Calculated properties

| Crystal | Space group | System | Functional | Remark | Result |
|---|---|---|---|---|---|
| V2AlO4 | I41/amd | -1.5% biaxial strain in the (001) plane, other dimensions held | DFT (PBE) | - | magnetic moment 0.00 μB/atom |
| nickel thallium telluride Ni3TlTe3 | P6_3/m | - | TPSS | doubtful: it includes the strain energy of another functional's geometry | E_f -0.16 eV atom⁻¹ |